Computed values

With phonons alone in r²SCAN, at 300 K, we obtain for LaNi2Si (R-3m) an electronic mean free path ℓ at room temperature calculated with r²SCAN of 7.6 nm.